DFT results

PET-MAD-S 1.6 (machine-learned potential) run on Ga2InSb3 (space group P3m1), (11-20)-oriented surface, 8.8 Å film finished: surface energy = 0.49 J/m²
GGA-PBEsol run on WSn2 (space group P6222), (0001)-oriented surface, 12.5 Å film finished: surface energy = 1.11 J/m²
rVV10 run on PbSnSSe (space group R3m), (11-20)-oriented surface, 8.4 Å film (remark: doubtful: it includes the strain energy of another functional's geometry) finished: surface energy = 0.41 J/m²
PBE+D3 run on Ga5As4Sb (space group Imm2), (010)-oriented surface, 10.2 Å film (remark: doubtful: it includes the strain energy of another functional's geometry) finished: surface energy = 0.75 J/m²
GGA-PBE run on CdZn3O4 (space group P3m1), (11-20) surface, 8.4 Å film finished: surface energy = 0.69 J/m²
DFT-LDA run on WMo2C3 (space group P-6m2), (11-20)-oriented surface, 4.3 Å film finished: surface energy = 4.12 J/m²
MACE-MPA-0+D3(BJ) (machine-learned potential) run on ScGaO3 (space group C2/m), (100)-oriented surface, 12.5 Å film finished: surface energy = 0.83 J/m²
AM05 run on rock salt scandium mononitride, (110)-oriented surface, 7.9 Å film (remark: doubtful: it includes the strain energy of another functional's geometry) finished: surface energy = 3.08 J/m²